Simulation summary

Crystal, Symmetry, Case, Theory, Remark, Result
Ru4Pt3, "I4/mmm, No. 139", "(110) surface, 9.5 Å thin film", r2SCAN, -, surface energy 2.83 J/m2
Zr4NiGa, P4/mcc, "(101) surface, 4.1 Å film", HSE06, doubtful: it includes the strain energy of another functional's geometry, surface energy 1.75 J/m2
A15 Nb3Pt, "Pm-3n, No. 223", "Y-for-Nb substitution (Y_Nb), 1 out of 24", r2SCAN, -, density of states within about 0.4 eV of the Fermi level 0.969 states/eV per atom
Cs3F2Cl, "P-3m1, No. 164", "(10-10) surface, 7.6 Å thin film", HSE06, -, surface energy 0.27 J/m2
silicon phosphide (SiP), "P-3m1, No. 164", "Sn-for-Si substitution (Sn_Si), 1 out of 18", r2SCAN+D3(BJ), -, lattice constant a 3.545 Å; lattice constant c 7.651 Å; mean distance from the doped site to its 4 nearest neighbours 2.492 Å; change in volume per atom 1.740 %
Pt5PdCu6, "P2/m, No. 10", "(001) surface, 13.0 Å thin film", PBEsol, -, surface energy 1.72 J/m2
MgIr2In, "Fm-3m, No. 225", "(110) surface, 4.5 Å thin film", r2SCAN, -, surface energy 1.61 J/m2
MgMoN2, "P63/mmc, No. 194", "Ca-for-Mg substitution (Ca_Mg), 1 out of 8", HSE06, -, theoretical widest gap near the Fermi level 1.148 eV; theoretical gap between filled and empty levels 1.148 eV
LiSr4B3N6, "Im-3m, No. 229", "neutral vacant N site (Va_N), 28-atom supercell, referenced to the pure elements", optB88-vdW, doubtful: it includes the strain energy of another functional's geometry, formation energy 4.11 eV
Ti3Cu2, "I4/mmm, No. 139", -, EAM (force field), -, bulk modulus 107 GPa
La2Ni4GeP3, "P4mm, No. 99", "neutral vacant La site (Va_La) (next to 4 Ge, 4 La, 8 Ni and 6 P), calculated in a cell of 30 atoms", PBEsol+DMFT, -, largest lasting moment of a d shell in the paramagnet 0.056 μB; largest instantaneous moment of a d shell 0.998 μB
NbW2MoS8, "Pm, No. 6", -, r2SCAN+D3(BJ), -, formation energy -1.09 eV/atom
Ga4As3Bi, "C2, No. 5", "Zn-for-Ga substitution (Zn_Ga) (next to 2 As and 2 Bi), 1 out of 24", PBEsol, -, theoretical gap between filled and empty levels 0.000 eV
alpha-polonium, -, "(111) surface, 11.4 Å thin film", PBEsol, -, surface energy 0.38 J/m2
L12 trinickel silicide, -, -, OFR2, -, density of states within about 0.4 eV of the Fermi level 0.625 states/eV per atom
Mg2YAg, "Cmcm, No. 63", "Hf-for-Y substitution (Hf_Y), 1 out of 8", optB88-vdW, -, density of states within about 0.4 eV of the Fermi level 0.621 states/eV per atom